1. Fe₂Ni₉Sb [P4/mmm]: r2SCAN mean Bader basin volume (Fe) 10.2 Å³, mean Bader basin volume (Ni) 11.2 Å³, mean Bader basin volume (Sb) 16.0 Å³
2. Sc₄GaSnN [Cmcm]: r2SCAN volume 19.6 Å³/atom
3. Fe2Pt2O7 [Fd-3m]: r²SCAN+U bulk over shear modulus 2.08, longitudinal sound speed 6.49 km/s, transverse sound speed 3.51 km/s, mean sound speed 3.92 km/s, Debye temperature 534 K, minimum lattice thermal conductivity 1.6 W/(m K)
4. AgAu₄ [C2/m]: r2SCAN mean interband ε2 from 800 to 2500 nm 13
5. BaSrNiZn [R3m]: r²SCAN+rVV10 unscreened plasma energy of free electrons 2.65 eV, lowest plasmon 4.80 eV, width of clear window above plasmon 0.00 eV, plasmonic quality −ε1/ε2 at 633 nm 0.63, sunlight absorbed by an opaque piece 39 %, daylight through a 10 nm film 42 %
6. Ba₃Si₄As₆ [P2₁/m]: r²SCAN+rVV10 electron mass (along a) 0.16 m_e, electron mass (normal to the ab plane) 1.3 m_e, electron mass (along b) 2.8 m_e
7. V₅NiPd₄ [P4/mmm]: r2SCAN plasma frequency 3.84 eV, rms Fermi velocity 2.93 ×10⁵ m/s, resistivity times mean free path 10.8 ×10⁻¹⁶ Ω m², lowest plasma frequency 3.81 eV, highest plasma frequency 3.88 eV, resistivity times mean free path along best axis 10.5 ×10⁻¹⁶ Ω m²
8. Cr₂MnGeN [I4/mcm]: r2SCAN states at the Fermi level per eV per atom of its element (Cr 3d) 0.87, states at the Fermi level per eV per atom of its element (Mn 3d) 0.45, states at the Fermi level per eV per atom of its element (Ge 4s) 0.012, states at the Fermi level per eV per atom of its element (Ge 4p) 0.21, states at the Fermi level per eV per atom of its element (N 2p) 0.066
9. diiron phosphide [P6̄2m]: r2SCAN permittivity at 633 nm (ε1) 2.1, permittivity at 633 nm (ε2) 25
10. Bi2NpMoO8 [C2/m], 237Np Mössbauer spectrum: r2SCAN isomer shift against NpAl2 (Np) -50 mm/s
11. PbNiTeO₆ [P3̄1c]: r²SCAN+U electrons per atom (filled shells, Pb 6s) 0.9, band centre from the valence band top (filled shells, Pb 6s) -7.28 eV, electrons per atom (filled shells, Pb 6p) 0.9, band centre from the valence band top (filled shells, Pb 6p) -3.81 eV, electrons per atom (filled shells, Ni 3d) 8.2, band centre from the valence band top (filled shells, Ni 3d) -2.76 eV
12. Sc₃Ni₈Rh [R3m]: r2SCAN states at the Fermi level 0.82 per eV per atom
13. strontium thiogallate [Cccm]: r2SCAN electron mass (along a) 0.40 m_e, electron mass (along c) 0.50 m_e, electron mass (along b) 0.62 m_e
14. Mg₂FeO₃ [Cm]: r²SCAN+U energy above hull 14 meV/atom, density 4.39 g/cm³
15. PaPuMoO6 [P-31c]: r2SCAN magnetic moment 0.78 μB/atom
16. Sr₃Ag₂Si₄ [C2/m]: r2SCAN resistivity times mean free path along worst axis 70.4 ×10⁻¹⁶ Ω m²